Simulation summary

| Formula | Space group | Method | D(EF) with spin-orbit interaction [per eV per atom] |
|---|---|---|---|
| ZnPt2Sr | R-3m | r2SCAN | 0.35 |